HSE06 hybrid DFT gives PbGe5 (P-4m2) a calculated bandgap of 0.00 eV.
HSE06 hybrid DFT predicts that BiSnBa2O6 (Fm-3m) has a calculated bandgap of 0.00 eV.
r2SCAN meta-GGA gives InAl2GaBAs5 (Cm) (+1% biaxial strain in the (001) plane) a calculated bandgap of 0.89 eV.
HSE06 hybrid DFT predicts that CoNbTiSi2 (I-4m2) has a calculated bandgap of 0.00 eV.
r2SCAN meta-GGA predicts that TlIrBe4 (F-43m) has a calculated bandgap of 0.00 eV.
HSE03 gives MoHfSi2C4 (P3m1) ((0001) in-plane biaxial strain of +2%, no out-of-plane cell relaxation) a calculated bandgap of 0.00 eV.
DFT (PBEsol) gives YZrCu2 (Amm2) a calculated bandgap of 0.00 eV.
HSE06 hybrid DFT predicts that MgSiPAs (I212121) has a calculated bandgap of 1.89 eV.